Simulation summary

| Formula | Space group | System | Theory | Result |
|---|---|---|---|---|
| BeZnTe2 (beryllium zinc telluride) | I-42d | - | MS0 | m_e* 0.35 m₀ |
| BaCaGa4O8 | Imm2 | at 10 GPa | r²SCAN | distance from barium to the furthest atom in its first coordination sphere 2.914 Å; ΔV/V_0 -8.399 % |